Simulation summary

## Zn(0001)/Si-terminated CoSi(111) interface
r2SCAN+rVV10 results
W_sep: 2.40 J m⁻²
work of adhesion (limited to the metal's work of cohesion): 1.15 J m⁻²
wetting angle θ: 0 °
interface distance d_int: 1.46 Å

## Cu3Al(100) [Pmmn] on top of ZrS3(001) [P2_1/m]
r2SCAN+rVV10 results
remark: this method failed a lab check: work of separation
W_sep: 0.79 J m⁻²

## ZrRu(110) [Pm-3m] on top of Fe(110) [Im-3m]
r2SCAN+rVV10 results
W_sep: 4.36 J m⁻²
minimum distance across the interface d_min: 2.56 Å
contact potential difference Φ(ZrRu) − Φ(Fe): -0.76 eV

## Pm-3m CsPbF3(100) on P-3m1 SnSe2(0001)
r2SCAN+rVV10 results
W_sep: 0.23 J m⁻²
minimum distance across the interface d_min: 3.63 Å
interface dipole barrier: -1.52 eV

## CrCl3 bilayer
r2SCAN+rVV10 results
work of separation W_sep: 0.197 J m⁻²
shear-mode force constant per unit area: 10.6 GPa/nm
interlayer gap between outermost atomic planes: 3.102 Å

## P6/mmm Li3N(10-10) on F-43m TiPtGe(100)
r2SCAN+rVV10 results
W_sep: 1.96 J m⁻²
minimum distance across the interface d_min: 1.84 Å
interface dipole barrier: -2.88 eV

## P21/m V2O5(001) on P63mc CdS(10-10)
r2SCAN+rVV10 results
W_sep: 0.25 J m⁻²
minimum distance across the interface d_min: 2.33 Å
interface dipole barrier: 0.90 eV

## Fm-3m Ir(110) on P21/c Bi2O3(10-1)
r2SCAN+rVV10 results
remark: this method failed a lab check: work of separation
W_sep: 1.26 J m⁻²